First-principles data

formula  symmetry  case  method  result
RhCo2  P4/nmm  (100) surface, 10.3 Å film  DFT-PBEsol  surface energy γ 2.71 J/m2
rhombohedral Pt2Ag3  R-3m  -  DFT-PBEsol  B_0 182 GPa
Nb4AsP3  Cm  -  DFT-r2SCAN  lattice parameter a 15.32 angstrom; lattice constant b 3.376 angstrom; unit cell dimension c 12.02 angstrom
hexagonal CaPd4Ga6  P-6m2  gold-on-palladium substitution (AuPd) (9-fold site), 1 in every 12 substituted  DFT-PBEsol  substitutional energy 0.68 eV